formula; case; method; remark; partial charge of the attacked yttrium from Bader analysis [e]; leaving O Bader charge [e]; partial charge (Bader) on the molecule's N [e]; net Bader charge on the transferring H [e]
amorphous-phase Y2Si2O7; reaction Y-O + NH3 → Y-NH2 + H-O of one molecule with one Y-O bond, at one 2.39 Å bond picked for a low transition state, with the attacked Y bonded to 8 O, and the leaving O to 1 Si and 2 Y at angles of 92° and 112° to the bond, with the molecule beside it, before it reacts; r2SCAN+rVV10; "a learned potential made the glass; other bonds change too"; 2.28; -1.56; -1.37; 0.48